Calculated properties

Task: estimate the transition-state theory on rev-vdW-DF2//r²SCAN+rVV10 result for the reaction Ru(tmm)(CO)3 → RuC7H6O3* (in which its C bonds to the surface's O; Ru(tmm)(CO)3 = tricarbonyl(trimethylenemethane)ruthenium) on bare amorphous HfO2 (1.19 nm² cell, gas at 10 Pa) (remark: this method missed its lab check on sticking probabilities; one patch of a glass that a learned potential made; the adsorbed molecule has a nearly broken bond; the product can fall back, so it assumes a further step that takes 1 s).
Answer: log10 of the net turnover frequency in s⁻¹ at 150 °C, neglecting competing reactions -3.3, log10 of the net turnover frequency in s⁻¹ at 250 °C, neglecting competing reactions -5.6, log10 of the net turnover frequency in s⁻¹ at 350 °C, neglecting competing reactions -7.2 and log10 of the net turnover frequency in s⁻¹ at 450 °C, neglecting competing reactions -8.3

Q: What does transition-state theory on r²SCAN+rVV10 give for tricarbonyl(trimethylenemethane)ruthenium adsorbed on a full inhibitor layer of benzaldehyde (bound by benzaldehyde → benzaldehyde*; 2.2 per nm²), less one molecule per cell, on TiN(100) (clean surface) (simulation cell cross-section 1.78 nm²) (remark: not checked against measurements; with estimated vibrations)?
A: The Arrhenius E_des for intact molecular desorption at 250 °C is 1.05 eV, the log10 of the frequency factor for molecular desorption in s⁻¹ at 250 °C is 19.3, the log10(k_des/s⁻¹) for molecular desorption at 150 °C is 6.8, the log10(k_des/s⁻¹) for molecular desorption at 250 °C is 9.2 and the log10(k_des/s⁻¹) for molecular desorption at 350 °C is 10.9.